DFT results

vacancy-ordered double perovskite cesium hexaiodotellurate | r2SCAN+rVV10 | mass per unit volume 4.81 g/cm3 | energy above the convex hull of competing phases -81 meV/atom | cohesive energy Ec 2.37 eV/atom; vs experimental value: density 4.7 g/cm³ (cubic)
AcPdBi intermetallic (P63mc, hexagonal) | DFT-r2SCAN | mass per unit volume 10.43 g/cm3 | cohesive energy Ec 4.33 eV/atom | electronic DOS g(EF) 0.077 per eV per atom